PET-OMat-S (machine-learned potential) predicts that Rh2CuNiAl2 [Cmmm] has a Voigt–Reuss–Hill shear modulus of 40.20 GPa, a Hill Young's modulus E<sub>H</sub> of 107.6 GPa, a maximum zone-centre vibrational frequency of the computational cell of 409.5 cm-1, a total-energy difference E − E(ordered Fmm2) of -9.558 meV atom⁻¹, a Poisson's ratio (Hill) of 0.338 and a longitudinal acoustic velocity (polycrystalline average) of 4.945 km s⁻¹. HSE06 predicts that Pt3SSe3Te2 [Cm] (+2% biaxial strain in the (001) plane, other dimensions held) has a density of states within about 0.2 eV of the Fermi energy of 0.219 states/eV per atom.